Computed values

[r2SCAN+rVV10] HgMnCl4 (space group P2/m, monoclinic): atomic volume = 24 Å3/atom
[r2SCAN meta-GGA] LiPt3B (space group P-62m, hexagonal): net spin moment = 0.0 μB/atom
[r2SCAN meta-GGA] CeNp3O8 (space group Cmmm, orthorhombic): atomic volume = 13 Å3/atom
[r2SCAN meta-GGA] Zr2Al3 (space group Cmmm, orthorhombic): atomic volume = 19 Å3/atom
[r2SCAN+U] MnTeO3 (space group Pnma), gap: HSE06, wavelength: 589, thickness: 500: calculated Kane energy parameter of the lowest vertical band-to-band transition = 0.32 eV
[r2SCAN meta-GGA] Ta4Nb4Ru (space group C2/m), (40-3) surface: work function = 4.6 eV
[r2SCAN meta-GGA] SrAg2GeSe4 (space group I-4, tetragonal), (100) slab: surface energy per unit area = 0.3 J m-2
[r2SCAN meta-GGA] Cu3Mo2O9 (space group P-1, triclinic), (110) slab: ionization energy = 6.6 eV
[r2SCAN with the RPA's correction] CuAlTe2 (space group I-42d), neutral Al vacancy: Al vacancy formation energy with RPA correction = 3.21 eV
[r2SCAN meta-GGA] ZnIn2GeN4 (space group I-42m), (001) surface (remark: may be polar): surface energy per unit area = 2.2 J m-2
[HSE06 hybrid DFT] Na2AgGdBr6 (space group C2): calculated bandgap energy = 4.3 eV
[r2SCAN meta-GGA] Hf3PbN (space group Cmcm, orthorhombic), neutral V_N center, in the nitrogen-rich limit: E_form = 4.5 eV
[r2SCAN meta-GGA] SrCu4Zn8 (space group I4/mmm, tetragonal): D_calc = 7.42 g/cm3, energy relative to competing phases = 50 meV per atom, cohesive energy Ec = 2.38 eV/atom, density of states at the Fermi level = 0.40 per eV per atom
[r2SCAN meta-GGA] ordered CuBSe0.5S1.5 (space group C2, monoclinic), neutral V_Cu center: change in net spin moment caused by a single vacancy = 0.00 μ_B
[r2SCAN meta-GGA] V5Ru6Ge (space group P2/m, monoclinic): largest site-resolved magnetic moment = 0.84 μ_B, spontaneous magnetization = 0.00 T, abs((N_↑ − N_↓)/(N_↑ + N_↓)) at EF = 0.00 %, ferromagnetic stabilization energy relative to the lowest competing magnetic order = -11 meV per magnetic atom
[r2SCAN meta-GGA] LaPdAs (space group P63/mmc, hexagonal): calculated bandgap energy = 0.0 eV
[r2SCAN meta-GGA] Ta3Mo4 (space group I4/mmm): D_calc = 13.33 g/cm3, energy relative to competing phases = 0 meV per atom, cohesive energy Ec = 6.83 eV/atom, density of states at the Fermi level = 0.47 per eV per atom
[r2SCAN meta-GGA] Pr2NiZn (space group Amm2): mean E_vac for a set of vacancies = 0.85 eV
[r2SCAN+U] GeO2 (space group C2/m, monoclinic): net spin moment = 0.0 μB/atom
[r2SCAN meta-GGA] Ta2CN (space group P4/mmm, tetragonal): net spin moment = 0.0 μB/atom
[r2SCAN meta-GGA] ScNi3Pt4 (space group I4/mmm): formation energy from the elements = -0.5 eV/atom
[r2SCAN meta-GGA] Ti3N2 (space group Immm, orthorhombic): formation energy from the elements = -1.7 eV/atom
[r2SCAN meta-GGA] Zr32ON40 (space group C2/m, monoclinic), non-spin-polarized: atomic volume = 13 Å3/atom
[r2SCAN meta-GGA] Zr7Co3 (space group P63mc, hexagonal): shear modulus = 33 GPa, elastic modulus = 90 GPa